At the DFT (PBE) level, Ti₂Si₃C₅ (P3m1) shows a hole mass (harmonic mean over directions) of 1.838 m_e. According to DFT-LDA, GaAlN2 (P3m1) (on the lattice of InAlN2) has a hole mass (harmonic mean over directions) of 0.495 m_e. According to optB86b-vdW, AlScYN₃ (I4mm) has a hole mass (harmonic mean over directions) of 0.404 m_e. At the DFT (PBE) level, AlVO4 (I-4m2) (+1% biaxial strain in the (100) plane, other dimensions held) shows a hole mass (harmonic mean over directions) of 2.033 m_e, an energy relative to the unstrained cell of 2.183 meV/atom and a mean in-plane stress, positive in tension of 3.763 GPa. At the DFT (PBE) level, elpasolite LaNaCs₂Cl₆ (remark: doubtful) shows a hole mass (harmonic mean over directions) of 2.287 m_e. At the DFT-LDA level, Ta₂ScYO₈ (C2) (+4.5% [100]/[010] shear strain) (remark: doubtful) shows a hole mass (harmonic mean over directions) of 2.105 m_e. At the DFT (PBE) level, SnSi7Ge8 (Cm) (-1.2% biaxial strain in the (100) plane) shows a hole mass (harmonic mean over directions) of 0.130 m_e, an energy relative to the unstrained cell of 3.654 meV/atom and a mean in-plane stress, positive in tension of -2.168 GPa. According to DFT (PBE), GeSc2Se2Te2 (I-4m2) (+2% biaxial strain in the (001) plane, other dimensions held) (remark: doubtful) has a hole mass (harmonic mean over directions) of 0.324 m_e. According to PBE+D3(BJ), MgSnO₂ (P4mm) (remark: doubtful) has a hole mass (harmonic mean over directions) of 1.690 m_e. According to GLLB-SC, MoWSe₄ (P6̄m2) has a hole mass (harmonic mean over directions) of 0.925 m_e. According to DFT (PBE), CdZn5O6 (Cm) (-2% uniaxial strain along [100]) has a hole mass (harmonic mean over directions) of 0.305 m_e, an energy relative to the unstrained cell of 1.751 meV/atom and a uniaxial stress, positive in tension of -2.004 GPa. According to r2SCAN meta-GGA, AlB₃As₄ (Amm2) (remark: doubtful) has a hole mass (harmonic mean over directions) of 0.681 m_e.